| crystal | case | functional | remark | electron affinity [eV] |
|---|---|---|---|---|
| S2Sn | two-dimensional (2D) nanosheet, bilayer, 180° twist, S on top of Sn | PBEsol+D3 | - | 5.42 |
| Sb2Te3 | two-dimensional (2D) nanosheet, bilayer, 180° twist, Te on top of Te | PBE+D3(BJ)+SOC | - | 4.38 |
| BiSbSe2Te | sheet, two layers, parallel, Se over Se | rVV10 | - | 5.03 |
| SSeSn | two-dimensional (2D) nanosheet, parallel bilayer, Se-on-S stacking | r²SCAN+D3(BJ) | doubtful | 5.64 |
| MoTe2 | sheet, two layers, parallel, Te over Te | r²SCAN+rVV10 | - | 3.88 |
| Bi2S3 | two-dimensional (2D) nanosheet, bilayer, 180° twist, S on top of Bi | r²SCAN+D3(BJ) | - | 5.21 |
| SnTe2Zn | two-dimensional (2D) nanosheet, 180°-twisted bilayer with Te in the hollow position | PBE+D3(BJ) | doubtful | 5.36 |
| S2Zr | two-dimensional (2D) nanosheet, parallel bilayer, S-on-Zr stacking | LDA | - | 5.76 |
| BiSbSnTe4 | two-dimensional (2D) nanosheet, bilayer, 180° twist, Te on top of Sb | rev-vdW-DF2 | - | 4.52 |
| HSi3 | two-dimensional (2D) nanosheet, parallel bilayer, H-on-Si stacking | PBE0@PBE | - | 3.15 |
| Bi2STe2 | two-dimensional (2D) nanosheet, bilayer, 180° twist, Te on top of Te | r²SCAN+D3(BJ) | - | 4.45 |
| InS | two-dimensional (2D) nanosheet | PBE0@PBE | - | 3.92 |
| Bi2Te3 | two-dimensional (2D) nanosheet | rSCAN | - | 4.27 |
| ordered In0.5Ga0.5Se | two-dimensional (2D) nanosheet, parallel bilayer, Se-on-Ga stacking | PBE+D3(BJ) | doubtful | 4.36 |
| SSeZr | two-dimensional (2D) nanosheet, bilayer, 180° twist, Se on top of Zr | HSE06 | doubtful | 4.95 |
| MoSe2 | two-dimensional (2D) nanosheet, parallel bilayer, Se-on-Mo stacking | PBE+D3(BJ) | doubtful | 3.95 |
| PtSSe | two-dimensional (2D) nanosheet | LDA | doubtful | 5.09 |
| PbSe | two-dimensional (2D) nanosheet, parallel bilayer, Pb-on-Se stacking | LDA | doubtful | 5.62 |
| ordered In0.5Ga0.5S | two-dimensional (2D) nanosheet, parallel-stacked bilayer with S in the hollow position | PBE+D3 | doubtful | 4.33 |
| PtSe2 | sheet | LDA | - | 4.55 |
| BN | two-dimensional (2D) nanosheet, bilayer, 180° twist, N on top of B | HSE06 | doubtful: the step to a band edge, which was taken from another method's bands, may not hold here | 0.84 |
| GaSSbSe2 | two-dimensional (2D) nanosheet, parallel bilayer, Se-on-S stacking | r²SCAN+rVV10 | doubtful | 4.82 |
| Ga2SeS | sheet, two layers, turned 180°, S over a hollow | PBE+D3(BJ) | doubtful | 3.75 |
| Ga2TeSe | sheet | r²SCAN+D3(BJ) | doubtful | 3.98 |
| BiSbTe3 | sheet, two layers, turned 180°, Te over Te | PBE+D3(BJ) | doubtful | 4.20 |
| SbScTe3 | two-dimensional (2D) nanosheet, bilayer, 180° twist, Te on top of Sb | PBE+D3(BJ) | doubtful | 3.35 |
| GaInSeTe | two-dimensional (2D) nanosheet, 180°-twisted bilayer with Te in the hollow position | LDA | doubtful | 4.74 |
| ordered InSe0.5S0.5 | two-dimensional (2D) nanosheet | PBEsol+D3(BJ) | doubtful | 4.19 |
| GaSe | two-dimensional (2D) nanosheet, bilayer, 180° twist, Se on top of Se | r²SCAN | - | 3.70 |
| ClCrP | two-dimensional (2D) nanosheet, bilayer, 180° twist, P on top of P | rev-vdW-DF2 | doubtful | 6.35 |
| S2W | two-dimensional (2D) nanosheet, 180°-twisted bilayer with S in the hollow position | HSE06 | - | 3.83 |
| SSeW | two-dimensional (2D) nanosheet, parallel-stacked bilayer with Se in the hollow position | PBE+D3(BJ) | doubtful | 4.57 |